Simulation summary

Compound, Space group, System, Theory, Remark, Result
InAl2PAs2, I-4m2, -, DFT (PBEsol), -, hole effective mass (harmonic mean over directions) 0.201 mₑ
Mg₅O₇Sn₂, C2/m, same cell size and shape as Mg₅Zn₂O₇, DFT (PBEsol), -, hole effective mass (harmonic mean over directions) 0.659 mₑ
barium dititanate, C2/m, "(001) biaxial strain, ε = +1.5%", r2SCAN meta-GGA, -, hole effective mass (harmonic mean over directions) 3.052 mₑ
α-LiFeO2-type lithium indium oxide, -, P = 20 GPa, DFT (PBEsol), doubtful, hole effective mass (harmonic mean over directions) 0.724 mₑ
PtP2, C2/c, -, TASK, "doubtful: the k-points may have missed a band edge, or a crossing of bands", hole effective mass (harmonic mean over directions) 0.537 mₑ
Al₃Ga₃In₂N₈, Cm, +1% uniaxial deformation along [001], DFT (PBE), doubtful: the differences between the cells may be largely numerical noise or rounding, hole effective mass (harmonic mean over directions) 0.518 mₑ
MgO₄Sn₂Zn, P4mm, -, r2SCAN+D3(BJ), -, hole effective mass (harmonic mean over directions) 0.640 mₑ
Sc2GaAlO6, P-6m2, -, DFT-LDA, -, hole effective mass (harmonic mean over directions) 1.105 mₑ
HfO₆Pb₂Ti, Pmm2, -, DFT (PBEsol), doubtful, hole effective mass (harmonic mean over directions) 0.531 mₑ
Li₁₆N₈OSb₂, R3̄, P = 6 GPa, DFT (PBE), -, hole effective mass (harmonic mean over directions) 0.837 mₑ
sodium scandium tetrafluoride, P6̄, "(112̄0) biaxial strain, ε = +1%", DFT (PBEsol), doubtful, hole effective mass (harmonic mean over directions) 5.817 mₑ
PbS₇Zn₆, R3m, -, DFT-LDA, -, hole effective mass (harmonic mean over directions) 0.549 mₑ
HgPb₃SeTe₃, R3m, -, revTPSS, -, hole effective mass (harmonic mean over directions) 0.207 mₑ
Cs3ZnBr5, I4/mcm, -4.5% biaxial strain in the (001) plane, r2SCAN meta-GGA, doubtful, hole effective mass (harmonic mean over directions) 1.846 mₑ
O₆SnSr₂Ti, P4/mmm, -, TPSS, doubtful, hole effective mass (harmonic mean over directions) 1.113 mₑ
AlGaIn₂O₆, Cm, "(001) biaxial strain, ε = +1%", DFT (PBEsol), -, hole effective mass (harmonic mean over directions) 2.622 mₑ; E(ε) − E(0) 1.447 meV per atom; half-trace of the in-plane stress tensor (compression negative) 2.218 GPa